Simulation summary

HSE06 run on monoclinic zirconia, C(O)-Ti(Zr) associate, charge +1, spin 1/2, on the O site with 3 Zr at a mean 2.09 Å, about C1 symmetry, nucleus: Zr with 7 O at 2.03 to 2.38 Å, 3.16 Å from the atom with the most spin (remark: hardly checked against measurements for such a metal; this charge is never the stable one; the isotropic part is numerically unsure by about 3 MHz; the isotropic part lacks core polarization) finished: zirconium-91 principal hyperfine coupling (smallest in magnitude) = -7.58 MHz, ⁹¹Zr hyperfine interaction tensor eigenvalue of second-largest magnitude = -8.68 MHz, largest-magnitude principal value of the ⁹¹Zr hyperfine tensor = -15.4 MHz